{"compound": "c-boron nitride", "system": "H_i defect, charge 0, C3v symmetry, local vibrational mode: the only one, mainly a stretch of N-H", "method": "DFT-r2SCAN", "fraction of the mode's kinetic energy localized on the defect's H atom": 0.96, "mode kinetic energy fraction on N at 1.06 Å from the defect's H": 0.03, "tilt of the defect H atom's oscillation direction away from ⟨111⟩ [deg]": 0}
{"compound": "zinc-blende AlAs", "space_group": "F-43m", "system": "O on As's site, charge -1, Cs symmetry, local vibrational mode: the 2nd highest of 8", "method": "DFT-r2SCAN", "fraction of the mode's kinetic energy localized on the defect's O atom": 0.36, "proportion of the vibrational mode's kinetic energy carried by an Al neighbour 1.85 Å away from the O of the defect (greater share of 2 such neighbours)": 0.28, "kinetic energy distribution (KED) fraction for the more weakly contributing of 2 Al atoms located 1.85 Å from the defect O": 0.28, "tilt of the defect O atom's oscillation direction away from ⟨100⟩ [deg]": 20}